Simulation summary

According to r2SCAN+rVV10, the reaction OH* + phenol → OPh* + H2O on amorphous SiO2 surface with an OH density of 4.1 nm⁻² (in-plane cell area 1.45 nm²) (remark: this method missed its lab check on barriers; one patch of a glass that a learned potential made; the slab has a lower form) has an apparent barrier (transition state vs. separated reactants) of 0.38 eV.

At the GGA-PBEsol level, substitutional Sn on the Al site at the 1/2⟨110⟩ 60° dislocation in aluminum in Fm-3m (Burgers vector b = 1/2⟨110⟩, ξ = ⟨110⟩, glide on (111), linear defect density of 1 per 8.5 Å) shows a dNN(Sn) in the bulk of 2.9 angstrom and a Lowdin charge of Sn, bulk of 0.14 e.

At the r2SCAN ΔSCF on r2SCAN+rVV10 geometries level, a surface Mo atom (bonded to H and 10 Mo; level with the adsorbate-free surface's top heavy atom) beside reacted SiH2 (split into SiH (on Mo) and H (on Mo)) on adsorbate-free Mo(110) (surface coverage 0.89 nm⁻²) (remark: its lab check passed, but had no case like this; other products may be lower) shows a Mo 3d5/2 core-level binding energy relative to EF (calibrated against one experimental peak) of 227.72 eV, a molybdenum 3d5/2 core-electron binding energy shift (ΔCEBE) from the same level in the substrate of -0.17 eV, a ΔBE_initial(Mo 3d5/2) vs. substrate peak of -0.06 eV and a screening component of the substrate-referenced molybdenum 3d5/2 binding-energy shift of -0.11 eV.

According to optB88-vdW//rev-vdW-DF2, BHOC(CF3)(CHC(CF3)(O))* → BOC(CF3)(CHC(CF3)(O))* + H* on Rh(211) (remark: the same calculation in rev-vdW-DF2 missed its lab check) has an ETS − EIS, with the adsorbed reactant as initial state of 0.10 eV.

According to r2SCAN+rVV10, NO adsorbed on bare Ge(100), with buckled dimers (p(2×2)) (coverage 0.78 per nm², intact) has a shortest interfacial N-Ge bond, adsorbate N to substrate Ge of 2.01 angstrom and a largest-magnitude change in N-O bond length on adsorption (signed) of 0.028 angstrom.

According to rev-vdW-DF2, C2 adsorbed on the Si-terminated TiSi(210) surface (b < c < a) has a net Bader charge of the adsorbate of -1.86 e, an adsorption-induced work function change at a coverage of one adsorbate per 0.97 nm² of 0.23 eV and a highest harmonic wavenumber of the adsorbate of 1400 cm⁻¹.

According to HSE06 on r2SCAN geometries, an O atom (bonded to 2 In and 2 Zn at 2.02 to 2.22 Å) in amorphous In-Ga-Zn-O (In:Ga:Zn = 2:1:3) (defect-free, melt-quenched sample 1) (remark: such values missed their lab check; a learned potential made the glass) has a ¹⁷O C_Q of 3.21 MHz.

According to DFT-LDA, wurtzite-structure GaN containing 16.7 at.% calcium and 16.7 at.% silicon relative to total cations (film orientation (0001), -2% biaxial strain, single quasi-random Ga32Ca8Si8N48 supercell, mono-domain) (remark: the same calculation in r2SCAN+rVV10 missed its lab check; functionals disagree widely) has a piezoelectric strain coefficient d33,f of a clamped thin film, normal to the film plane of 1.64 pm/V.

At the PBEsol ΔSCF on r2SCAN+rVV10 geometries level, a surface Si atom (bonded to H and 2 Si, and to Cl of the adsorbate; level with the adsorbate-free surface's top heavy atom) beside reacted InCl3 (inserted into a surface Si-Si bond) on hydrogen-passivated Si(100)-2×1 surface with a single H on every dimer atom (surface coverage 0.85 nm⁻²) (remark: its lab check passed, but had no case like this; other products may be lower) shows a Si 2p3/2 core ionization energy (relative to the vacuum level of the surface with no adsorbate, calibrated using one experimental peak) of 105.12 eV and a silicon 2p3/2 core-electron binding energy shift (ΔCEBE) from the same level in the substrate of 1.13 eV.

According to PBEsol on r2SCAN geometries, a recoil event initiated on the oxygen sublattice of aluminium oxide (corundum structure, PKA coordinated by 4 Al, 190-atom supercell, T = 0 K, recoil direction about 3° from [11-20] and 24° from the direction to a bonded neighbor, impact parameter 0.2 Å with the O atom 4.8 Å ahead, single trajectory at a PKA energy of 42.8 eV) (remark: not checked against measurements) has a stored defect energy after relaxation of 10.88 eV.

According to HSE06 hybrid DFT, wurtzite Al0.67Sc0.33N containing 4.17 at.% lanthanum relative to total cations (cell and ions relaxed to zero stress, single Al30Sc16La2N48 SQS cell) has an open-circuit LA velocity along c, vL^D of 8.38 km s⁻¹.

According to DLPNO-CCSD(T)/CBS//B3LYP-D4 plus ωB97M-V/SMD solvation, the transformation of Ti(OH)3(OHf(OH)3) into Hf(OH)3(OOH) and Ti(OH)4 by reaction with H2O2 under aqueous conditions (undissociated species, c = 1 mol/L, pure H2O as implicit solvent only) (remark: checked against only a few measurements) has a Gibbs free energy change for the reaction at 25 °C of 18.0 kJ/mol.